crystal  space group  system  method  remark  result
Ti3Pt4  I4/mmm  +1.6% uniaxial strain along [100]  r2SCAN  without LO-TO splitting  maximum zone-center phonon frequency (no LO-TO splitting) 271 1/cm
LuAlTa₂O₈  No. 44  -  PBEsol  -  average electron effective mass 0.84 m0
TiNi₆Cd  No. 123  -  PET-OMat-S (machine-learned potential)  -  elastic modulus C44 93.77 GPa; ν (Hill average) 0.324; longitudinal acoustic velocity (polycrystalline average) 5.403 km/s; transverse wave speed cT in a polycrystalline solid 2.756 km/s; elastic-constant Debye temperature TD 398.3 K
NbAgCu4  F-43m  on the lattice of NbRuCu4  SevenNet-0 (machine-learned potential)  without LO-TO splitting  maximum zone-center phonon frequency (no LO-TO splitting) 352 1/cm